Simulation summary

With PBEsol, we obtain for ZrNbCAs (P-3m1) (P-3m1 order with 15% unlike pairs) an E_form of -0.91 eV/atom.
Calculations on Ag2CuAsTe4 (I-4) with PET-MAD-S 1.6 (machine-learned potential) yield an E_form of -0.04 eV/atom.
With PBEsol, we obtain for Hf3In2 (R-3m) an E_form of -0.13 eV/atom.
Calculations on Cu2In3Sn (Cmmm) with HSE06 yield an E_form of 0.16 eV/atom.